Relaxed structures from a DFT study of interstitial C near the interface of amorphous HfO2 on amorphous In3GaZn2O8

They can include metastable forms and reference structures, such as a clean host or a free molecule. Learned potentials proposed many of the starting structures, and made any amorphous part.

A periodic cell (CGa10Hf40In30O160Zn20, charge +2), relaxed in r2SCAN:
261
Lattice="11 0 0 0 11 0 0 0 26.6804" pbc="T T T"
In 1.806 9.193 0.243
O 4.451 5.576 0.322
O 4.171 0.137 0.587
O 3.553 8.162 0.632
Ga 0.826 4.145 0.725
In 9.656 1.914 0.884
O 10.457 5.537 0.908
C 6.323 9.134 0.908
O 7.261 10.025 1.013
Zn 4.869 1.862 1.091
O 0.349 7.868 1.155
O 6.988 5.627 1.642
In 9.883 9.447 1.757
O 0.901 10.296 1.822
O 1.925 5.103 1.947
O 0.509 2.729 1.959
In 3.671 6.433 2.038
In 4.505 9.59 2.127
Zn 5.928 4.178 2.3
O 8.764 7.682 2.289
O 9.206 0.363 2.384
In 1.748 1.08 2.426
O 6.338 2.308 2.418
In 8.9 5.327 2.392
Ga 0.73 6.499 2.401
Zn 7.242 0.498 2.468
O 3.5 2.23 2.53
Zn 6.89 7.573 2.54
O 9.053 3.236 2.741
O 5.044 7.67 3.069
O 2.14 7.409 3.184
O 3.051 10.516 3.306
Zn 3.01 3.88 3.403
O 4.615 4.993 3.446
O 5.759 10.754 3.516
O 10.567 5.879 3.682
Zn 4.317 1.014 3.941
In 1.551 9.207 3.896
O 10.403 9.225 3.944
Zn 7.662 2.585 3.97
In 10.922 3.544 4.022
O 0.632 1.361 4.291
O 7.922 5.663 4.305
In 9.888 0.201 4.544
In 9.206 7.474 4.564
O 7.149 8.128 4.646
O 7.928 0.739 4.846
O 1.805 3.973 4.849
In 5.522 6.524 4.83
In 6.554 9.935 5.346
O 3.476 1.417 5.567
O 6.986 3.132 5.692
O 9.722 3.653 5.674
O 3.678 6.881 5.808
Ga 8.041 4.692 5.901
O 1.797 9.226 5.929
In 1.509 1.221 6.29
In 2.508 5.218 6.367
O 6.264 5.523 6.428
O 4.685 9.704 6.36
O 10.627 0.094 6.521
O 9.768 7.973 6.497
Ga 3.311 8.455 6.688
In 7.6 1.447 6.945
Zn 5.443 3.563 6.946
Ga 4.212 0.413 6.968
Zn 0.189 9.185 7.011
O 7.461 10.361 7.158
O 5.552 1.555 7.428
O 8.748 5.321 7.504
O 0.899 5.576 7.537
O 3.774 4.203 7.581
In 10.505 3.992 7.718
O 2.668 0.308 7.918
Ga 9.085 7.079 7.926
O 0.82 2.306 7.954
O 9.038 2.332 8.087
Zn 6.356 6.044 8.254
O 2.884 8.073 8.428
In 10.278 0.595 8.589
O 7.484 7.598 8.731
O 6.297 4.059 8.824
O 0.452 9.769 8.867
Zn 1.404 6.747 9.047
In 6.991 9.708 9.088
O 10.344 7.057 9.276
Zn 2.081 1.987 9.407
Zn 5.4 1.325 9.468
In 4.291 4.456 9.641
In 2.578 9.831 9.562
O 4.936 10.394 9.569
O 7.269 1.183 9.69
O 9.019 10.045 9.722
In 7.984 3.359 9.778
O 10.008 4.25 9.823
O 3.957 2.434 9.907
O 5.266 6.407 9.867
O 2.617 5.666 10.252
Ga 10.458 8.813 10.278
O 10.407 1.223 10.533
O 1.258 8.021 10.734
O 2.271 0.484 10.762
Ga 9.767 5.93 10.786
In 6.988 7.094 11.046
In 3.738 7.233 11.068
O 1.629 2.989 11.206
O 7.975 5.278 11.164
O 6.608 9.116 11.153
In 8.505 0.571 11.256
O 9.134 7.682 11.353
In 10.58 3.056 11.614
O 3.496 9.178 11.593
Ga 5.114 10.14 11.563
O 8.463 2.696 11.776
Zn 0.732 0.401 11.874
In 3.544 1.931 11.958
O 4.046 4.096 12.072
In 2.011 4.817 12.123
O 10.77 9.718 12.097
O 5.418 0.899 12.214
O 10.846 5.269 12.181
O 5.355 6.801 12.546
In 1.321 8.368 12.803
Zn 8.052 4.239 12.898
O 8.04 10.7 13.034
In 9.115 8.813 13.132
O 10.792 1.536 13.164
Ga 4.98 5.126 13.245
O 2.565 6.611 13.206
O 2.592 1.003 13.584
O 5.183 9.86 13.654
O 6.393 4.114 13.767
O 10.692 7.534 13.904
O 1.208 3.945 13.959
Zn 5.849 8.061 14.004
O 7.699 7.691 14.059
Hf 6.364 0.404 14.206
Zn 3.375 10.374 14.344
O 9.197 4.609 14.407
Hf 10.967 5.613 14.38
Zn 9.765 0.74 14.672
Hf 1.169 2.05 14.694
O 2.224 8.784 14.694
O 4.329 5.295 14.992
O 5.212 1.933 15.058
Hf 3.153 6.98 15.32
O 8.094 0.361 15.404
O 0.479 10.972 15.368
Zn 8.287 6.727 15.56
O 10.412 2.429 15.679
Hf 5.844 3.885 15.735
O 4.893 7.99 15.691
O 1.489 5.932 15.824
O 5.836 10.741 16.146
O 2.479 2.404 16.207
O 7.507 2.769 16.341
O 9.994 5.955 16.27
O 3.107 10.726 16.302
Hf 9.239 3.88 16.42
O 7.009 5.407 16.378
Hf 1.341 9.738 16.621
Hf 4.358 1.206 16.802
O 7.669 7.935 17.057
Hf 5.85 8.953 17.221
Hf 7.84 0.896 17.308
O 4.709 3.416 17.336
O 2.537 7.817 17.277
O 10.819 8.274 17.365
O 0.14 4.103 17.585
Hf 0.64 6.398 17.642
O 9.558 10.642 17.678
Hf 2.009 3.292 17.901
O 5.971 1.268 18.25
O 9.244 2.023 18.297
O 8.622 4.588 18.251
Hf 7.075 5.992 18.346
Hf 9.072 8.772 18.348
O 5.322 7.332 18.381
O 7.282 10.039 18.495
O 1.338 10.601 18.47
O 3.381 1.864 18.635
O 4.543 9.849 18.577
O 2.233 5.172 18.662
O 0.876 2.087 19.081
Hf 3.547 8.091 19.156
Hf 10.521 0.514 19.251
Hf 5.249 2.962 19.382
Hf 10.062 3.633 19.418
O 6.051 4.772 19.434
O 10.7 5.833 19.488
O 8.381 7.113 19.451
O 1.478 7.664 19.663
Hf 2.614 0.558 20.011
O 10.025 9.392 20.087
Hf 6.148 10.868 20.093
O 6.824 2.264 20.453
Hf 1.595 5.741 20.578
O 3.681 6.636 20.587
O 4.567 1.039 20.694
O 2.893 9.585 20.676
O 9.87 1.904 20.762
O 8.803 4.415 20.838
O 0.585 3.977 20.945
O 0.762 0.107 20.955
O 4.315 3.664 21.085
Hf 9.379 6.302 21.104
O 5.498 9.297 21.128
Hf 0.851 9.016 21.163
O 7.78 10.848 21.204
O 2.368 1.909 21.568
Hf 7.444 3.371 21.943
O 0.21 6.904 21.864
O 8.169 7.684 21.95
Hf 0.438 2.146 21.97
Hf 4.487 5.477 22.071
O 6.502 5.162 22.349
Hf 8.558 9.602 22.432
O 2.373 5.558 22.46
Hf 4.119 9.112 22.517
Hf 4.128 2.152 22.594
O 2.144 8.466 22.781
O 10.548 9.328 22.808
O 4.119 0.062 23.077
O 8.932 5.553 23.125
O 4.998 7.271 23.144
O 6.081 2.336 23.205
O 0.617 0.804 23.574
O 8.56 2.788 23.558
O 4.138 4.107 23.591
Hf 7.28 6.741 23.599
O 0.314 3.287 23.708
Hf 1.428 6.799 23.702
O 7.335 8.839 23.987
O 8.96 10.816 24.116
Hf 9.647 4.252 24.53
O 3.202 1.942 24.572
O 4.146 9.114 24.727
Hf 10.919 10.261 24.65
O 0.021 5.852 24.863
O 5.932 5.949 25.02
O 2.93 6.246 24.989
O 6.084 0.323 25.136
Hf 1.112 2.026 25.146
Hf 7.035 2.272 25.055
Hf 4.005 0.087 25.155
O 0.697 8.313 25.188
Hf 3.901 4.21 25.541
O 8.448 6.649 25.452
Hf 4.519 7.306 25.507
Hf 7.701 10.163 25.519
O 1.985 10.688 25.485
O 8.037 3.903 25.797
O 10.873 0.761 26.166
O 5.38 2.945 26.185
O 10.632 3.288 26.174
Hf 10.218 7.152 26.18
O 2.193 3.512 26.302
O 9.515 9.233 26.275
O 8.089 1.158 26.389
Zn 7.102 5.464 26.44
O 6.321 8.502 26.477

A periodic cell (CGa10Hf40In30O160Zn20, charge +2), relaxed in r2SCAN:
261
Lattice="11 0 0 0 11 0 0 0 26.6804" pbc="T T T"
In 1.701 9.254 0.273
O 5.058 0.155 0.543
Ga 0.895 4.129 0.728
O 4.801 5.692 0.748
O 3.422 8.196 0.738
In 9.601 1.847 0.867
O 10.548 5.425 0.955
Zn 5.25 2.055 1.159
O 6.775 4.832 1.249
C 6.004 5.866 1.244
O 0.283 7.865 1.165
O 8.755 7.247 1.513
O 7.487 9.636 1.536
Zn 6.837 7.681 1.622
In 9.672 9.421 1.774
In 1.97 1.009 1.93
O 0.724 2.682 1.93
O 1.989 5.201 1.926
In 4.772 9.624 1.923
O 0.735 10.282 1.881
In 8.757 5.266 2.285
In 3.553 6.657 2.335
O 3.658 2.227 2.432
Ga 0.606 6.478 2.408
Zn 7.252 0.381 2.461
O 9.264 0.457 2.48
O 9.21 3.243 2.506
O 6.508 2.255 2.665
O 3.117 10.498 2.949
O 5.128 7.863 3.032
Zn 2.975 3.845 3.23
O 1.903 7.386 3.398
Zn 5.965 3.833 3.6
O 4.511 5.07 3.638
O 5.767 10.681 3.578
O 10.322 5.948 3.672
In 1.522 9.362 3.725
Zn 4.289 0.922 3.863
In 10.997 3.319 3.905
O 10.275 9.133 3.868
Zn 8.107 2.421 3.974
O 7.46 5.278 3.988
O 0.711 1.253 4.273
In 9.959 0.132 4.551
O 1.778 4.026 4.718
In 5.682 6.649 4.73
In 9.361 7.451 4.759
O 7.37 8.013 4.786
O 7.997 0.646 4.924
O 9.459 3.377 5.305
In 6.637 9.859 5.316
O 3.515 1.366 5.518
O 6.797 3.092 5.552
Ga 7.941 4.621 5.743
O 3.764 6.941 5.713
O 1.851 9.423 5.776
In 1.548 1.119 6.247
In 2.574 5.26 6.203
O 6.341 5.579 6.379
O 4.75 9.689 6.355
O 10.643 0.056 6.545
Ga 3.312 8.506 6.544
O 9.912 8.055 6.624
Ga 4.263 0.399 6.924
In 7.572 1.431 6.894
Zn 5.425 3.551 6.942
O 8.997 5.371 7.086
Zn 0.373 9.219 7.057
O 7.435 10.343 7.185
O 0.97 5.505 7.449
O 5.556 1.564 7.46
O 3.796 4.291 7.525
In 10.544 3.966 7.693
O 2.728 0.306 7.915
O 0.824 2.271 7.9
Ga 9.146 7.03 7.913
O 9.016 2.372 8.003
Zn 6.273 6.093 8.193
O 2.747 8.12 8.255
In 10.244 0.593 8.561
O 7.54 7.509 8.723
O 6.319 4.114 8.789
O 0.478 9.809 8.915
Zn 1.435 6.708 8.967
In 7.012 9.645 9.081
O 10.394 6.999 9.274
Zn 2.102 1.952 9.355
Zn 5.406 1.294 9.469
In 2.615 9.807 9.55
In 4.282 4.471 9.596
O 4.967 10.365 9.586
O 7.287 1.224 9.705
O 9.021 10.032 9.721
In 7.962 3.338 9.779
O 9.963 4.255 9.763
O 5.232 6.452 9.838
O 3.972 2.445 9.879
O 2.611 5.661 10.233
Ga 10.488 8.8 10.266
O 10.39 1.227 10.505
O 2.291 0.477 10.747
O 1.302 8.018 10.726
Ga 9.765 5.913 10.784
In 6.978 7.056 11.027
In 3.713 7.203 11.135
O 1.621 2.981 11.168
O 7.973 5.258 11.181
O 6.637 9.085 11.159
In 8.505 0.558 11.262
O 9.148 7.666 11.324
In 10.576 3.042 11.598
O 3.522 9.173 11.595
Ga 5.143 10.121 11.57
Zn 0.731 0.394 11.833
O 8.473 2.691 11.79
In 3.543 1.923 11.929
O 4.039 4.09 12.069
In 2.001 4.798 12.108
O 10.772 9.707 12.084
O 5.424 0.891 12.215
O 10.834 5.23 12.172
O 5.364 6.774 12.549
In 1.317 8.365 12.803
Zn 8.044 4.221 12.919
O 8.043 10.687 13.045
In 9.107 8.792 13.107
O 10.816 1.519 13.153
O 2.567 6.604 13.192
Ga 4.966 5.104 13.259
O 2.614 1.01 13.581
O 5.198 9.854 13.672
O 6.382 4.104 13.796
O 10.692 7.508 13.882
O 1.223 3.946 13.961
Zn 5.859 8.048 13.999
O 7.707 7.679 14.067
Hf 6.357 0.421 14.216
Zn 3.375 10.372 14.335
O 9.185 4.612 14.428
Hf 10.966 5.599 14.393
Zn 9.778 0.739 14.677
Hf 1.188 2.046 14.691
O 2.226 8.776 14.696
O 4.305 5.298 14.999
O 5.203 1.935 15.096
Hf 3.141 6.989 15.347
O 8.08 0.449 15.394
O 0.483 10.964 15.384
Zn 8.281 6.704 15.569
O 10.435 2.443 15.667
O 4.893 7.981 15.688
Hf 5.82 3.905 15.767
O 1.487 5.93 15.851
O 2.47 2.392 16.232
O 5.859 10.758 16.178
O 10.001 5.957 16.277
O 3.119 10.721 16.296
O 7.483 2.812 16.385
Hf 9.253 3.868 16.439
O 6.945 5.454 16.403
Hf 1.357 9.747 16.651
Hf 4.343 1.208 16.838
O 7.649 7.943 17.059
Hf 5.827 8.94 17.209
Hf 7.8 0.924 17.316
O 2.532 7.828 17.324
O 4.669 3.434 17.36
O 10.819 8.292 17.378
O 0.15 4.12 17.608
Hf 0.651 6.418 17.673
O 9.495 10.681 17.659
Hf 2.034 3.325 17.92
O 9.257 2.08 18.245
O 8.629 4.646 18.237
O 5.951 1.278 18.303
Hf 9.057 8.806 18.334
Hf 7.082 6.024 18.367
O 5.309 7.388 18.436
O 7.243 10.033 18.533
O 1.308 10.665 18.476
O 4.502 9.901 18.551
O 3.377 1.885 18.674
O 2.191 5.19 18.745
O 0.909 2.132 19.13
Hf 10.497 0.557 19.224
Hf 3.573 8.146 19.299
Hf 5.255 3.001 19.411
Hf 10.065 3.673 19.43
O 6.004 4.83 19.418
O 10.692 5.866 19.534
O 8.363 7.188 19.505
O 1.467 7.709 19.755
O 10.026 9.474 20.005
Hf 5.947 10.713 20.049
Hf 2.515 0.654 20.061
O 6.837 2.399 20.492
O 3.625 6.608 20.643
O 4.534 1.036 20.721
O 9.836 1.934 20.7
O 8.738 4.499 20.749
Hf 1.535 5.774 20.666
O 2.739 9.686 20.736
O 0.656 0.172 21.006
O 5.148 9.076 20.963
O 4.277 3.689 21.099
O 0.509 3.984 21.058
Hf 9.328 6.339 21.144
Hf 0.714 9.059 21.198
O 7.38 10.673 21.414
O 2.319 1.91 21.7
O 0.134 6.947 21.94
Hf 7.514 3.446 21.962
Hf 0.335 2.122 22.059
Hf 4.437 5.493 22.116
O 8.027 7.575 22.112
O 6.429 5.177 22.429
Hf 4.168 2.126 22.593
O 2.331 5.649 22.58
Hf 3.915 9.168 22.557
Hf 8.21 9.49 22.67
O 1.978 8.543 22.84
O 10.228 9.373 22.796
O 4.183 0.061 23.126
O 8.895 5.359 23.101
O 8.938 2.591 23.233
O 6.221 2.345 23.251
O 4.764 7.378 23.312
O 4.068 4.047 23.549
O 0.651 0.656 23.728
O 0.491 3.236 23.801
Hf 7.291 6.548 23.802
Hf 1.433 6.851 23.877
O 8.649 10.872 24.241
O 7.29 8.588 24.308
Hf 9.804 4.173 24.503
Hf 7.573 1.623 24.617
O 3.264 1.914 24.566
Hf 10.559 10.227 24.666
O 6.165 0.126 24.887
O 10.974 5.904 24.916
O 3.738 9.253 24.866
O 5.712 5.788 25.069
O 0.629 8.488 25.249
Hf 4.168 0.192 25.279
Hf 1.206 1.894 25.272
O 2.906 6.242 25.252
O 8.223 3.347 25.535
Hf 3.898 4.235 25.456
O 8.398 6.141 25.507
Hf 4.513 7.505 25.515
Zn 6.794 4.435 25.979
Hf 7.324 9.896 26.087
O 10.83 0.58 26.176
O 5.325 3.051 26.182
O 10.702 3.151 26.203
O 9.308 9.12 26.211
O 2.239 3.524 26.289
Hf 9.99 7.082 26.355
O 2.388 0.318 26.476
O 7.93 0.9 26.604
O 5.925 8.473 26.606

A periodic cell (CGa10Hf40In30O160Zn20, charge +2), relaxed in r2SCAN:
261
Lattice="11 0 0 0 11 0 0 0 26.6804" pbc="T T T"
In 1.707 9.255 0.279
O 5.062 0.135 0.536
Ga 0.914 4.126 0.714
O 3.437 8.194 0.726
O 4.843 5.653 0.788
In 9.591 1.837 0.856
O 10.573 5.422 0.921
Zn 5.258 2.033 1.14
O 0.308 7.856 1.157
O 6.824 4.812 1.29
C 6.043 5.837 1.287
O 8.782 7.25 1.527
O 7.475 9.627 1.538
Zn 6.851 7.668 1.623
In 9.665 9.406 1.773
In 1.956 1.011 1.95
O 2.038 5.209 1.889
In 4.77 9.618 1.927
O 0.721 10.279 1.888
O 0.77 2.719 1.961
In 8.807 5.26 2.28
In 3.591 6.654 2.323
Ga 0.655 6.473 2.394
Zn 7.242 0.366 2.465
O 9.255 0.449 2.471
O 3.683 2.226 2.459
O 9.23 3.238 2.497
O 6.538 2.25 2.625
O 3.093 10.48 2.947
O 5.147 7.858 3.022
Zn 2.94 3.859 3.196
O 1.949 7.388 3.382
O 10.433 5.878 3.648
O 5.739 10.699 3.576
Zn 5.719 3.572 3.709
O 4.557 5.046 3.672
In 1.485 9.338 3.726
Zn 4.224 0.868 3.893
Zn 8.119 2.439 3.94
In 10.997 3.366 3.927
O 10.23 9.084 3.861
O 7.757 5.605 4.118
O 0.678 1.259 4.276
In 9.935 0.105 4.534
O 1.798 4.039 4.719
In 5.71 6.663 4.741
In 9.239 7.348 4.675
O 7.982 0.678 4.915
O 7.302 8.096 4.861
O 9.438 3.373 5.312
In 6.597 9.921 5.342
O 6.76 3.144 5.436
O 3.482 1.385 5.533
Ga 7.965 4.638 5.744
O 3.775 6.964 5.712
O 1.822 9.436 5.777
In 1.514 1.078 6.246
In 2.579 5.281 6.202
O 6.323 5.542 6.384
O 4.717 9.736 6.369
O 10.598 0.031 6.534
O 9.896 7.951 6.539
Ga 3.299 8.527 6.542
Ga 4.247 0.445 6.949
In 7.582 1.461 6.877
Zn 5.438 3.604 6.945
Zn 0.293 9.176 7.012
O 8.945 5.302 7.188
O 7.43 10.387 7.201
O 5.565 1.614 7.431
O 3.786 4.304 7.53
O 0.97 5.501 7.452
In 10.554 3.96 7.72
O 2.712 0.317 7.928
O 0.803 2.247 7.897
Ga 9.142 7.008 7.894
O 9.012 2.374 8.007
Zn 6.283 6.094 8.195
O 2.752 8.118 8.253
In 10.226 0.58 8.559
O 7.541 7.519 8.711
O 6.313 4.118 8.799
O 0.451 9.784 8.875
Zn 1.431 6.714 8.963
In 7.004 9.648 9.077
Zn 2.094 1.942 9.348
O 10.384 6.999 9.265
Zn 5.415 1.315 9.459
In 2.586 9.798 9.544
In 4.273 4.474 9.597
O 4.969 10.387 9.574
O 7.285 1.247 9.715
O 9.009 10.035 9.728
In 7.965 3.35 9.783
O 9.979 4.245 9.785
O 5.234 6.454 9.836
O 3.963 2.444 9.87
O 2.607 5.67 10.237
Ga 10.474 8.797 10.256
O 10.387 1.223 10.502
O 2.278 0.469 10.743
O 1.292 8.032 10.716
Ga 9.769 5.914 10.784
In 6.979 7.057 11.02
In 3.721 7.205 11.133
O 1.623 2.98 11.168
O 7.975 5.258 11.176
O 6.623 9.083 11.15
In 8.499 0.565 11.264
O 9.145 7.666 11.323
In 10.579 3.039 11.602
O 3.519 9.175 11.584
Ga 5.135 10.129 11.555
Zn 0.723 0.39 11.833
O 8.477 2.695 11.798
In 3.537 1.921 11.92
O 4.039 4.091 12.062
In 2.002 4.8 12.107
O 10.766 9.705 12.082
O 5.417 0.892 12.214
O 10.837 5.237 12.177
O 5.367 6.771 12.548
In 1.313 8.364 12.797
Zn 8.046 4.224 12.92
O 8.033 10.684 13.04
In 9.106 8.793 13.106
O 10.816 1.516 13.155
O 2.568 6.607 13.189
Ga 4.968 5.101 13.256
O 2.614 1.011 13.578
O 5.193 9.854 13.667
O 6.384 4.103 13.794
O 10.692 7.51 13.884
O 1.223 3.946 13.959
Zn 5.859 8.05 13.993
O 7.707 7.681 14.069
Hf 6.355 0.417 14.211
Zn 3.373 10.372 14.332
O 9.184 4.617 14.43
Hf 10.967 5.6 14.393
Zn 9.78 0.741 14.681
Hf 1.19 2.046 14.691
O 2.225 8.775 14.693
O 4.305 5.295 14.996
O 5.205 1.933 15.095
Hf 3.142 6.988 15.343
O 8.081 0.443 15.391
O 0.486 10.966 15.386
Zn 8.282 6.7 15.567
O 10.435 2.445 15.665
O 4.895 7.978 15.685
Hf 5.822 3.902 15.765
O 1.489 5.93 15.85
O 2.472 2.391 16.231
O 5.86 10.754 16.176
O 10.003 5.955 16.281
O 3.12 10.719 16.294
O 7.486 2.808 16.384
Hf 9.254 3.868 16.44
O 6.949 5.448 16.404
Hf 1.359 9.745 16.648
Hf 4.346 1.204 16.836
O 7.652 7.937 17.06
Hf 5.83 8.935 17.205
Hf 7.803 0.919 17.313
O 2.536 7.826 17.323
O 4.674 3.431 17.36
O 10.823 8.289 17.378
O 0.152 4.116 17.609
Hf 0.654 6.415 17.673
O 9.499 10.676 17.658
Hf 2.037 3.32 17.921
O 9.259 2.074 18.247
O 8.63 4.64 18.24
O 5.955 1.273 18.301
Hf 9.06 8.8 18.333
Hf 7.085 6.02 18.368
O 5.312 7.382 18.432
O 4.505 9.895 18.549
O 7.246 10.028 18.529
O 1.311 10.66 18.475
O 3.381 1.881 18.672
O 2.195 5.186 18.744
O 0.912 2.127 19.13
Hf 10.499 0.55 19.224
Hf 3.575 8.14 19.292
Hf 5.261 2.996 19.409
Hf 10.068 3.666 19.431
O 6.007 4.828 19.425
O 10.695 5.859 19.535
O 8.367 7.183 19.506
O 1.468 7.702 19.752
O 10.03 9.468 20.005
Hf 5.952 10.707 20.046
Hf 2.519 0.646 20.058
O 6.841 2.394 20.49
O 3.628 6.605 20.643
O 4.539 1.03 20.717
O 9.84 1.928 20.703
Hf 1.539 5.768 20.665
O 2.744 9.678 20.733
O 8.744 4.492 20.753
O 0.661 0.164 21.005
O 5.156 9.069 20.959
O 4.279 3.681 21.096
O 0.515 3.977 21.058
Hf 9.332 6.332 21.145
Hf 0.718 9.052 21.196
O 7.387 10.665 21.41
O 2.324 1.902 21.697
O 0.14 6.94 21.938
Hf 7.519 3.438 21.962
Hf 0.343 2.114 22.058
Hf 4.443 5.483 22.108
O 8.031 7.565 22.116
O 6.433 5.168 22.433
Hf 3.922 9.156 22.55
Hf 4.173 2.114 22.589
O 2.339 5.64 22.578
Hf 8.214 9.483 22.669
O 1.984 8.534 22.836
O 10.231 9.367 22.795
O 4.189 0.048 23.118
O 8.898 5.349 23.106
O 6.223 2.336 23.248
O 8.937 2.586 23.24
O 4.774 7.367 23.311
O 4.074 4.038 23.546
O 0.658 0.646 23.729
O 0.494 3.224 23.803
Hf 7.296 6.539 23.807
Hf 1.446 6.844 23.875
O 8.651 10.867 24.239
O 7.296 8.58 24.306
Hf 9.809 4.163 24.506
Hf 7.57 1.619 24.62
O 3.272 1.898 24.561
Hf 10.559 10.22 24.667
O 6.165 0.114 24.883
O 10.98 5.899 24.902
O 3.741 9.243 24.857
O 5.716 5.773 25.082
O 0.633 8.482 25.249
Hf 4.171 0.178 25.273
Hf 1.216 1.882 25.273
O 2.919 6.23 25.255
O 8.236 3.335 25.549
Hf 3.922 4.229 25.452
O 8.405 6.135 25.515
Hf 4.521 7.5 25.51
Zn 6.819 4.441 26.009
Hf 7.323 9.884 26.085
O 10.836 0.57 26.179
O 5.351 3.04 26.173
O 10.717 3.133 26.21
O 9.31 9.115 26.214
O 2.257 3.514 26.279
Hf 10.011 7.078 26.349
O 2.395 0.315 26.487
O 7.926 0.888 26.601
O 5.943 8.443 26.6
